tetragonal Sc5Sb4S [I4/m] was studied in r2SCAN, where its bulk modulus B equals 74 GPa.
orthorhombic Ni2Ir [Cmcm] was studied in r2SCAN, where its rms Fermi velocity equals 2.98 10⁵ m/s, its plasma energy along the a direction equals 5.76 eV, its Drude plasma frequency for E ∥ b equals 3.82 eV and its c-axis plasma energy ħω_p equals 5.25 eV.
Within r2SCAN, KH [Fm-3m] is found to have a density of 1.47 g/cm3, a decomposition energy ΔEd (compound minus competing phases) of -90 meV per atom and a cohesive energy of 1.88 eV/atom. In experiments on KH (Fm-3m), the density is 1.43 g/cm³ (rock salt, X-ray density) and the cohesive energy is 88 kcal/mol.
Fe3Ni13 [P4/mmm] was studied in r2SCAN, with independent particles, where its optical constant k of the film at 193 nm equals 1.72, its 193 nm refractive index (RI) of the film equals 1.38 and its thickness for OD 3 at 193 nm equals 64 nm.
monoclinic Cu2CdGeTeSe3 [Cm] was studied in r2SCAN, where its calculated Kane energy EP of the lowest direct interband transition equals 1.47 eV.
cubic Cd3BeTe4 [P-43m] (gap: HSE06, wavelength: 633, pitch: 285, height: 260) was studied in r2SCAN+rVV10 with the gap of HSE06, with independent particles, where its 633 nm refractive index (RI) of the film equals 2.96 and its optical constant k of the film at 633 nm equals 0.00.
tetragonal In4AsP3 [I-42m] was studied in an optimally tuned hybrid (PBE-based), where its optimally tuned short-range exact-exchange fraction equals 21.9 % and its spread of the Wannier function used for tuning equals 3.80 Å².
Within the RPA on formation and cohesion (on r2SCAN's orbitals), trigonal Hf2Pd3Zn [P-3m1] is found to have a RPA formation energy of -0.65 eV/atom and an atomisation energy per atom within the random phase approximation (RPA) of 4.74 eV/atom.